{"formula": "Ca3Zn6Ga2N8", "sg": "P3m1", "xc": "r²SCAN", "calculated least direct gap [eV]": 0.29}
{"formula": "monoclinic Cs3BAsP", "sg": "Cc", "xc": "HSE06", "calculated least direct gap [eV]": 2.38, "density [g/cm³]": 3.67, "energy above competing phases [meV/atom]": -1}